First-principles data

compound & space group & system & theory & remark & result \\
\hline
Ca3AlN3 & P63/m, hexagonal & - & HSE & - & computed smallest direct gap 1.78 eV \\
Sb(N3)3 & P-1 & Sc on Sb's site & the study of a defect (r2SCAN+rVV10, against HSE06's band edges) & - & formation energy of the defect with the Fermi level at mid-gap, under growth conditions that favour it -0.72 eV \\
TaSb3O7 & P21, monoclinic & - & r²SCAN & - & G 27 GPa; Young's modulus E 64 GPa \\
CdNi7C32O32 & R3, rhombohedral & - & G0W0 with spin-orbit coupling & - & computed band gap Eg 4.3 eV \\
HfZr5N5 & C2/m, monoclinic & Cl interstitial (Cl_{i}) & r²SCAN & with one N atom pushed out of its site & ΔV on adding one Cl atom 12.9 Å³ \\
CaRh2P2 & I4/mmm, tetragonal & (102) face & r²SCAN & - & specific surface energy 0.9 J/m² \\
Al2SnO5 & Cmcm, orthorhombic & - & PBE0 & - & computed smallest direct gap 6.06 eV; computed electronic band gap Eg with SOC included 5.94 eV; theoretical density 4.81 g/cm^3; E_hull (compound itself excluded from the hull) 87 meV atom⁻¹ \\
CuSbSe & Pnma & - & r2SCANh & - & computed band gap Eg 0.5 eV \\